DFT results

Ba5Ge2N6 [No. 15]
functional: r2SCAN
conduction-band effective mass: 0.41 m_0

Cs2LiCl3 [Cmcm]
functional: r2SCAN+rVV10
conduction-band effective mass: 0.49 m_0

Rb3KMg2H8 [P-3m1]
functional: r2SCAN
conduction-band effective mass: 0.65 m_0

manganese dicyanamide (MnC4N6)
functional: r2SCAN
conduction-band effective mass: 3.00 m_0

IrRbS2 [No. 160]
functional: r2SCAN
conduction-band effective mass: 0.47 m_0

AgH6IrLi2 [No. 164]
functional: r2SCAN
conduction-band effective mass: 0.50 m_0

Rb4LaCe3S8 [R-3m]
functional: r2SCAN+rVV10
conduction-band effective mass: 2.80 m_0

Tl2RuCl4F2 [C2/m]
functional: r2SCAN+rVV10
conduction-band effective mass: 13.00 m_0

double perovskite Ca2IrMgO6
functional: r2SCAN
conduction-band effective mass: 1.30 m_0

CaMn2Bi2 [P-3m1]
functional: r2SCAN+rVV10
conduction-band effective mass: 0.96 m_0

RbKMg2As2 [P4mm]
functional: r2SCAN+rVV10
conduction-band effective mass: 0.18 m_0

Ba3NpO9Zr2 [No. 164]
functional: r2SCAN
conduction-band effective mass: 40.00 m_0

Rb2Mg2HF5 [P4/mmm]
functional: r2SCAN
conduction-band effective mass: 0.99 m_0

C10H8ClMnN3O2 [No. 2]
functional: r2SCAN+rVV10
conduction-band effective mass: 3.80 m_0

HPo2Ta [No. 160]
functional: r2SCAN+rVV10
conduction-band effective mass: 0.48 m_0

FLiNb2O6Sr [No. 119]
functional: r2SCAN
conduction-band effective mass: 0.57 m_0

HLiO6P2 [No. 15]
functional: r2SCAN
conduction-band effective mass: 0.58 m_0

Cd2K2S2Se [No. 12]
functional: r2SCAN+rVV10
conduction-band effective mass: 0.27 m_0

BaAcBS4 [P21/m]
functional: r2SCAN
conduction-band effective mass: 0.90 m_0

InAlSe2 [Cm]
functional: r2SCAN+rVV10
conduction-band effective mass: 0.57 m_0

Cl4Na2NpO2 [No. 12]
functional: r2SCAN
conduction-band effective mass: 6.90 m_0

C3H10N2O2 [No. 33]
functional: r2SCAN+rVV10
conduction-band effective mass: 1.40 m_0

GeI6K2O18 [No. 148]
functional: r2SCAN
conduction-band effective mass: 1.30 m_0

BaInGaF6 [P3m1]
functional: r2SCAN
conduction-band effective mass: 0.79 m_0

BiF6RbZn [No. 163]
functional: r2SCAN
conduction-band effective mass: 1.20 m_0

ScTaRh2Sb2 [Pmn21]
functional: r2SCAN
conduction-band effective mass: 0.83 m_0

SrCaZrTiO6 [F-43m]
functional: r2SCAN
conduction-band effective mass: 0.73 m_0

O6Rb6Te [No. 148]
functional: r2SCAN
conduction-band effective mass: 0.46 m_0

C3H10CaCl2N2O4 [No. 2]
functional: r2SCAN+rVV10
conduction-band effective mass: 8.20 m_0

low-temperature orthorhombic La2NiO4
functional: r2SCAN+U
conduction-band effective mass: 0.96 m_0

K2U3O8(IO3)4 [P-1]
functional: r2SCAN
conduction-band effective mass: 36.00 m_0

C14H16N2O2S [No. 2]
functional: r2SCAN+rVV10
conduction-band effective mass: 5.70 m_0